First-principles data

Calculations on the gas-phase ion-pair formation e⁻ + ZnCl(acac) → ZnCl⁻ + acac⁺ (rearranged) + e⁻ (acac: acetylacetonato) with B2GP-PLYP-D3(BJ)//ωB97X-D3(BJ) (remark: not checked against measurements) yield a thermochemical threshold E_th(0 K) of 10.47 eV.